Simulation summary

formula & space group & functional & result \\
\hline
TiOF2 & P2/m, no. 10 & DFT (r2SCAN) & optical dielectric constant 3.58; wavenumber of the softest optical phonon -107 cm-1; max. Gamma-point phonon frequency (incl. LO/TO splitting) 1026 cm-1; largest principal refractive index 2.19; maximum principal-axis Born charge Z* for Ti 9.16 e \\
Rb2CdF4 & I4/mmm, no. 139 & DFT (r2SCAN) & optical dielectric constant 2.17 \\
Ca2TiGeO6 & P21/c & DFT (r2SCAN) & optical dielectric constant 4.82; lowest zone-center optical phonon frequency 105 cm-1; max. Gamma-point phonon frequency (incl. LO/TO splitting) 829 cm-1; wavenumber of the lowest infrared-active vibration 105 cm-1; static birefringence 5.28 \\
Tc5ZnGa3Si6 & Cm, no. 8 & DFT (r2SCAN) & optical dielectric constant 20.16; lowest zone-center optical phonon frequency 130 cm-1; max. Gamma-point phonon frequency (incl. LO/TO splitting) 470 cm-1 \\